A 2D form of GaInSSe (-1.5% in-plane biaxial strain) was studied in DFT (PBEsol), where its ⟨dNN⟩ equals 2.479 Å, its out-of-plane distance between the outermost atoms equals 5.074 Å, its shortest Ga–neighbor distance in the first coordination shell equals 2.376 Å and its maximum first-shell Ga–neighbour separation r_max equals 2.605 Å. Na3HfF8 in Cmcm (-4.5% biaxial strain in the (010) plane, other dimensions held) was studied in DFT (PBE), where its ⟨dNN⟩ equals 2.064 Å, its shortest Hf–neighbor distance in the first coordination shell equals 1.987 Å and its maximum first-shell Hf–neighbour separation r_max equals 2.012 Å. SiO2 in P6222 (+3% biaxial strain in the (11-20) plane, other dimensions held) was studied in DFT-LDA, where its ⟨dNN⟩ equals 1.627 Å, its shortest Si–neighbor distance in the first coordination shell equals 1.623 Å and its maximum first-shell Si–neighbour separation r_max equals 1.630 Å. Within DFT (PBEsol), Ga₂S₂Te in #109 ((001) in-plane biaxial strain of +2.4%, no out-of-plane cell relaxation) is found to have a ⟨dNN⟩ of 2.356 Å, a shortest S–neighbor distance in the first coordination shell of 2.300 Å and a maximum first-shell S–neighbour separation r_max of 2.355 Å. Within DFT (PBEsol), GaIn₄P₃As₂ in #160 ((0001) in-plane biaxial strain of +2.4%, no out-of-plane cell relaxation) is found to have a ⟨dNN⟩ of 2.554 Å, a shortest As–neighbor distance in the first coordination shell of 2.470 Å and a maximum first-shell As–neighbour separation r_max of 2.652 Å. SrHf3O6 in P4/mmm (on the lattice of SrTi3O6) was studied in DFT (PBEsol), where its ⟨dNN⟩ equals 2.062 Å and its average distance from the Hf site to the atoms in its nearest-neighbour shell equals 2.248 Å. Within DFT (PBEsol), ZnHgSe₂ in #156 (cell parameters taken from HgZnS₂) is found to have a ⟨dNN⟩ of 2.384 Å and a ⟨dNN⟩ (Se site, 4-fold coordination) of 2.442 Å. A 2D form of BiSc₂SbSe₄Te₂ (+2% in-plane biaxial strain) was studied in DFT (PBEsol), where its ⟨dNN⟩ equals 2.810 Å, its out-of-plane distance between the outermost atoms equals 6.543 Å, its shortest Se–neighbor distance in the first coordination shell equals 2.640 Å and its maximum first-shell Se–neighbour separation r_max equals 3.053 Å. Within DFT (r2SCAN), CoAl (cobalt monoaluminide) in #221 (cell parameters taken from IrAl) is found to have a ⟨dNN⟩ of 2.593 Å and a ⟨dNN⟩ (Co site, 8-fold coordination) of 2.593 Å. SrSnO₃ (strontium tin oxide) in #221 (cell parameters taken from SrRuO₃) was studied in DFT (PBEsol), where its ⟨dNN⟩ equals 2.118 Å and its ⟨dNN⟩ (Sn site, 6-fold coordination) equals 1.956 Å. A 2D form of TaWSe₂Te₂ was studied in DFT (PBEsol), where its ⟨dNN⟩ equals 2.627 Å, its out-of-plane distance between the outermost atoms equals 4.013 Å, its unit cell dimension a equals 3.291 Å, its unit-cell parameter b equals 6.228 Å and its ⟨dNN⟩ (Ta site, 8-fold coordination) equals 2.747 Å. Ga₅P₄As in #44 (cell parameters taken from In₅P₄As) was studied in DFT (PBE), where its ⟨dNN⟩ equals 2.581 Å and its ⟨dNN⟩ (Ga site, 4-fold coordination) equals 2.600 Å.